Simulation summary

hybrid DFT (HSE06) gives Al4Rb3KAs4O2 (P1) a mean interatomic distance between potassium and its 12 nearest neighbouring atoms of 3.484 Å.